In5CoTm (P4/mmm) | r2SCAN meta-GGA | CIE 1976 lightness 84 | a* value -5 | b* coordinate in CIELAB colour space 2 | chroma in the CIE L*a*b* colour space 5
Pt3CoCa2Ge4 (P-4m2) | r2SCAN meta-GGA | log-log slope of magnetic moment versus volume 1.88 | incompressibility K 111 GPa
Ga3PtRu2Sc3 (P-62m) | r2SCAN meta-GGA | unscreened Drude plasma frequency ħω_p 3.64 eV | smallest principal value of unscreened ħω_p 2.77 eV | lowest plasmon energy 12.68 eV | solar absorptance of an opaque sample 40 % | light transmittance τv of a 10 nm layer 24 % | energy width ΔE of the hyperbolic window 0.00 eV
Ag2SbTeS4 (C2/c) | r2SCAN meta-GGA | formation energy per atom -0.05 eV per atom
Pd8Ba2P (Amm2) | r2SCAN meta-GGA | volume 19.5 A^3/atom
τ-boride Co21Zr2B6 | r2SCAN meta-GGA | μ_Zr -0.24 μ_B | μ_B -0.09 μ_B
ReCl2F6 (Pc) | r2SCAN+rVV10 | formation energy per atom -1.85 eV per atom
Sc3Nb (Pmm2) | r2SCAN meta-GGA | magnetisation μ0M 0.086 T | spin polarisation at the Fermi level -19 %
Sn3Li14Rb2O14 (Immm) | r2SCAN meta-GGA | electron m* (∥ a) 0.49 m_0 | c-axis electron effective mass 0.55 m_0 | effective electron mass in the b direction 0.58 m_0
LiTlOs2O8 (C2/m) | HSE06 hybrid DFT | size of the largest magnetic moment inside any osmium atomic sphere 0.31 μ_B
PdIrTi2 (P4/mmm) | r2SCAN meta-GGA | unscreened plasma frequency 4.66 eV | rms electron group velocity at EF 3.87 ×10⁵ m/s | ρλ 9.57 ×10⁻¹⁶ Ω m² | smallest intraband plasma frequency 4.61 eV | ωp,max 4.78 eV | product of resistivity and electron mean free path along the most favourable axis 9.17 ×10⁻¹⁶ Ω m²
Pt6PdCaSr2B2 (R-3m) | r2SCAN meta-GGA | Sr 4d PDOS at EF (states/eV/Sr atom) 0.18 | Ca 3d PDOS at EF (states/eV/Ca atom) 0.064 | Pd 4d PDOS at EF (states/eV/Pd atom) 0.14 | Pt 5d PDOS at EF (states/eV/Pt atom) 0.11 | B 2p PDOS at EF (states/eV/B atom) 0.16
InSc2Si (Amm2) | r2SCAN meta-GGA | volume-normalised absorption cross-section of a small spherical particle in water over 400–700 nm 16 μm²/μm³ | volume-normalised absorption cross-section of a small spherical particle in water over 700–1350 nm 7.9 μm²/μm³
VPbKO4 (Pnma) | r2SCAN shifted to the HSE06 gap | direct absorption onset at α = 1 μm⁻¹ 4.56 eV | theoretical absorption onset energy minus bandgap 0.02 eV | direct absorption onset at α = 10 μm⁻¹ 4.73 eV | optical absorption coefficient for vertical transitions at a wavelength of 589 nm 0.00 per μm | limiting efficiency of a 0.5-micrometre-thick solar cell based on the direct absorption spectrum 0.0 %
FeYbPoO6 (P-31c) | r2SCAN+U | NN Fe–O separation 2.03 angstrom | NN Po–O separation 2.04 angstrom | NN Yb–O separation 2.26 angstrom
AgPt9Mg2 (P4/mmm) | r2SCAN meta-GGA | NN Mg–Pt separation 2.77 angstrom | nearest-neighbour Pt–Pt distance 2.77 angstrom | NN Pt–Ag separation 2.79 angstrom
La2Rh4IrB4 (Fmmm) | r2SCAN meta-GGA | unsigned quadrupole coupling constant (QCC) of B 0.638 MHz | highest-frequency B NQR line 0.362 MHz
C13H15N3O3 (Cc) | r2SCAN+rVV10 shifted to the HSE06 gap | index of refraction along b at a wavelength of 589 nm 1.62 | n at 589 nm along the indicatrix axis 48° from the crystallographic c axis 1.86 | RI at 589 nm (vibration direction 35° from a) 2.00
CdZrI6 (P-31m) | r2SCAN+rVV10 | ΔE_hull 34 meV atom⁻¹ | cohesive energy of the solid 2.90 eV per atom | density ρ 5.08 g/cm^3 | formation energy with SOC -0.880 eV per atom
Cd2PdLa (Cmcm) | r2SCAN meta-GGA | average volume of lanthanum atoms by Bader partitioning 23.4 Å³ | average volume of palladium atoms by Bader partitioning 22.4 Å³ | average volume of cadmium atoms by Bader partitioning 23.6 Å³
K7Ta(SO4)6 (R-3) | HSE06 hybrid DFT | theoretical smallest direct gap 5.32 eV | theoretical fundamental gap including spin–orbit effects 5.19 eV | theoretical direct gap Eg,dir with spin-orbit coupling included 5.21 eV
Pt2HfAl (P63/mmc) | r2SCAN meta-GGA | unscreened plasma frequency 4.25 eV | rms electron group velocity at EF 5.06 ×10⁵ m/s | ρλ 16.1 ×10⁻¹⁶ Ω m² | smallest intraband plasma frequency 2.73 eV | ωp,max 4.84 eV | product of resistivity and electron mean free path along the most favourable axis 12.7 ×10⁻¹⁶ Ω m²
Sn2PdSrSi (I4mm) | r2SCAN meta-GGA (remark: metallic, and in good metals electrons carry most of the heat) | Pugh ratio (K/G) 2.37 | vl 4.16 km s⁻¹ | transverse acoustic velocity 2.16 km s⁻¹ | vm 2.42 km s⁻¹ | TD 252 K | minimum lattice thermal conductivity 0.58 W/(m K)
YMgAlSe4 (Imma) | r2SCAN+rVV10 | shear modulus 29.4 GPa | Young's modulus of elasticity 77.0 GPa | lateral contraction ratio ν 0.31 | density ρ 4.40 g/cm^3 | incompressibility K 66.8 GPa | Ranganathan–Ostoja-Starzewski anisotropy index 0.29